DFT results

With PBEsol, we obtain for FeNbB4 (P6/mmm) a DOS within ~0.4 eV of E_F of 0.391 states/eV per atom.
With HSE06, we obtain for the (010) surface of CoHfSi3 (Cmmm) (10.2 Å film) a computed E_gap of 0.00 eV.
Calculations on a neutral Sc-on-In antisite defect (ScIn) (site 1 of 2) in CrIn2ScS6 (R3) (40-atom cell) with CAM-B3LYP yield a computed max. energy gap near E_F of 5.231 eV, a computed E_LUMO − E_HOMO of 5.231 eV, a net spin magnetisation per cell of 12 μ_B and a maximum spin magnetic moment on a single atom of 2.948 μ_B.
With PBEsol, we obtain for TiMo5PtAl (Pmm2) a formation energy per atom of -0.25 eV/atom.